{"formula": "TiPdNiSn", "sg": "F-43m", "case": "(110) surface, 4.4 Å film", "xc": "LDA", "DOS within ~0.2 eV of EF [states/eV per atom]": 1.021}
{"formula": "(100) MnNiCu2 surface", "sg": "I4/mmm", "case": "5.3 Å thick film", "xc": "LDA", "DOS within ~0.2 eV of EF [states/eV per atom]": 0.794, "spin polarization near the Fermi level [%]": -23.82, "max. atomic spin moment ms [Bohr magnetons]": 3.642}
{"formula": "(010) Ba2Au6AgZn surface", "sg": "C2/m", "case": "13.8 Å thick film", "xc": "HSE06", "DOS within ~0.2 eV of EF [states/eV per atom]": 0.264}
{"formula": "(010) HfPd6Zn5 surface", "sg": "Cmmm", "case": "18.1 Å thick film", "xc": "r2SCAN", "DOS within ~0.2 eV of EF [states/eV per atom]": 0.442}
{"formula": "(10-10) Ti3Co2Cu surface", "sg": "P-3m1", "case": "14.5 Å thick film", "xc": "r2SCAN", "remark": "doubtful", "DOS within ~0.2 eV of EF [states/eV per atom]": 0.672, "spin polarization near the Fermi level [%]": 18.77, "max. atomic spin moment ms [Bohr magnetons]": 1.533}
{"formula": "(10-10) Hf2Pd3In surface", "sg": "P-3m1", "case": "12.0 Å thick film", "xc": "PBEsol", "DOS within ~0.2 eV of EF [states/eV per atom]": 0.677}
{"formula": "Ti2Co2Al", "sg": "P4/mbm", "case": "(100) surface, 10.1 Å film", "xc": "PBEsol", "DOS within ~0.2 eV of EF [states/eV per atom]": 0.724}
{"formula": "FeCr2Se4", "sg": "C2/m", "xc": "PBEsol+SOC", "DOS within ~0.2 eV of EF [states/eV per atom]": 0.815, "max. atomic spin moment ms [Bohr magnetons]": 2.993, "maximum magnitude of the site-projected orbital moment [Bohr magnetons]": 0.130, "experiment": "ordered moment = 3.4 μB (monoclinic, for Fe, neutron diffraction)"}
{"formula": "η-AuSn4", "sg": "Ccce", "case": "(010) surface, 11.7 Å film", "xc": "r2SCAN", "remark": "doubtful", "DOS within ~0.2 eV of EF [states/eV per atom]": 0.449}
{"formula": "BaIn", "sg": "Cmcm", "xc": "LDA", "DOS within ~0.2 eV of EF [states/eV per atom]": 0.418}
{"formula": "ZrIn3", "case": "thin (100)-oriented layer, approximately 11 Å thick, with Pb on the outermost In sites", "xc": "vdW-DF3-opt1", "DOS within ~0.2 eV of EF [states/eV per atom]": 0.529}
{"formula": "(110) MgRuNiAl surface", "sg": "F-43m", "case": "8.4 Å thick film", "xc": "r2SCAN+rVV10", "remark": "doubtful", "DOS within ~0.2 eV of EF [states/eV per atom]": 0.708}
{"formula": "(100) Mg2YIn3 surface", "sg": "Cmmm", "case": "4.5 Å thick film", "xc": "MS0", "remark": "doubtful", "DOS within ~0.2 eV of EF [states/eV per atom]": 0.754}
{"formula": "(10-10) CaPt2 surface", "sg": "P63/mmc", "case": "4.6 Å thick film", "xc": "r2SCAN", "DOS within ~0.2 eV of EF [states/eV per atom]": 0.839}
{"formula": "Ti5O2", "case": "thin (001)-oriented layer, approximately 8 Å thick, with V on the outermost Ti sites", "xc": "PBEsol", "DOS within ~0.2 eV of EF [states/eV per atom]": 0.855}
{"formula": "(001) NpS2 surface", "sg": "P4/nmm", "case": "14.9 Å thick film", "xc": "PBEsol+SOC", "DOS within ~0.2 eV of EF [states/eV per atom]": 1.796, "max. atomic spin moment ms [Bohr magnetons]": 3.157, "maximum magnitude of the site-projected orbital moment [Bohr magnetons]": 2.630}